crystal & system & method & remark & bond length S-H [Å] & bond length S-C [Å] & bond length S-Si (to the surface) [Å] & height above the adsorbate-free surface's top heavy atom [Å] \\
\hline
4H-SiC slab with a bare (11-20) face & S atom (bonded to H and C, and to Si of the surface) of intact adsorbed EtSH, surface concentration Γ = 0.93 nm⁻² & r2SCAN+rVV10 & at best metastable, as a reacted form is lower & 1.35 & 1.84 & 2.34 & 1.8 \\